Hf2TiTe6 [C2/m] / DFT-HSE06 (remark: doubtful: it includes the strain energy of another functional's geometry) / heat of formation -0.9 eV/atom
KInC2O6 [R-3, #148], +1.6% biaxial strain in the (0001) plane / evGW0@r²SCAN / computed smallest direct gap 7.431 eV
chromium nickel phosphide CrNiP [P-62m, #189] / DFT-r2SCAN / heat of formation -0.6 eV/atom
Al2Cu2S2TeSe [Cm, #8] / DFT-HSE06 / heat of formation -0.6 eV/atom
Sr2SbSnBi [P21/m, #11] / DFT-r2SCAN / average of the 6 shortest interatomic distances from the Bi site 3.262 angstrom
Cd3ZnS2Te2 [P3m1, #156], at 3 GPa / DFT-HSE06 / computed smallest direct gap 1.013 eV
intermetallic NiCu3Ag [Cm, #8] / PET-OMat-S (machine-learned potential) / heat of formation 0.1 eV/atom
cesium tin lead antimonide Cs4Sn3PbSb4 [P3m1, #156], -2.4% biaxial strain in the (10-10) plane / DFT-HSE06 / lowest optical-branch frequency at the BZ center (negative for an imaginary mode) 32.45 cm⁻¹
indium chromium oxide InCrO2 [R-3m, #166], +1.5% biaxial strain in the (11-20) plane / MACE-MPA-0 (machine-learned potential) / strain-induced change in total energy 5.572 meV atom⁻¹ / average in-plane normal stress (+ tensile, − compressive) 4.211 GPa
intermetallic Ti3WIr2 [P4/mmm, #123] / DFT-r2SCAN / electronic density of states near the Fermi level (within about 0.2 eV) 0.649 states/eV per atom / directionally averaged bare plasma frequency 3.895 eV / basal-plane Drude plasma energy ħω_p 4.325 eV / c-axis Drude plasma frequency 2.845 eV / directionally averaged resistivity–mean free path product 13.39 10⁻¹⁶ Ω m² / bulk resistivity × MFP, basal plane 10.59 10⁻¹⁶ Ω m²
La2Rh4NiPdB2 [I4/mmm], +3% uniaxial strain along [001] / rev-vdW-DF2 / electronic density of states near the Fermi level (within about 0.2 eV) 0.212 states/eV per atom
In4S2TeSe3 [P1, #1] / DFT-r2SCAN / static relative permittivity 12
YSH [P-6m2, #187], +1.6% biaxial strain in the (11-20) plane / DD-r²SCANH / computed smallest direct gap 3.271 eV
intermetallic Rh2AgZn3 [Cmmm, #65] / revTPSS (remark: doubtful: it includes the strain energy of another functional's geometry) / heat of formation -0.4 eV/atom
intermetallic V7Pt [I4/mmm, #139] / DFT-HSE06 / elastic tensor component C33 393.3 GPa / elastic tensor component C44 55.45 GPa / ν_VRH 0.356 / polycrystalline longitudinal sound velocity 6.154 km s⁻¹ / isotropic aggregate V_S 2.913 km s⁻¹ / Debye temperature (elastic) 413.7 K
calcium silver phosphide CaAg4P2 [Cmmm, #65] / SOGGA / electronic density of states near the Fermi level (within about 0.2 eV) 0.243 states/eV per atom
LaSc2NSe2 [P-3m1] / MACE-MPA-0 (machine-learned potential) (remark: without LO-TO splitting) / highest-frequency Γ mode without LO–TO splitting 332 cm⁻¹
Ge2Sn2S3Se [R3m, #160], +3.38% shear strain between [1-100] and [0001] / DFT-PBEsol / average nearest-neighbor distance 2.662 angstrom / minimum first-shell distance around Sn 2.726 angstrom / d_max from Sn to its first coordination shell 3.151 angstrom
infinite-layer CaCuO2, -0.75% uniaxial strain along [110] / DFT-HSE06 / volume per atom 12 A^3/atom
VTi2Se6 [R-3], on the lattice of SnTi2Se6 / DFT (LDA) / computed E_g 0.0 eV
Sr2Ag2PAs [P-6m2, #187] / DFT-r2SCAN / harmonic mean of the directional hole effective masses 0.069 m_0
intermetallic Zr4Ru [I4/m, #87] / DFT-PBEsol (remark: without LO-TO splitting) / highest-frequency Γ mode without LO–TO splitting 212 cm⁻¹
intermetallic AuAgZn2 [Fm-3m, #225], on the lattice of ScAgZn2 / DFT-r2SCAN / resistivity ρ at 300 K 11 micro-ohm cm
intermetallic NbPd2 [I4/mmm, #139] / DFT-r2SCAN / volume per atom 16 A^3/atom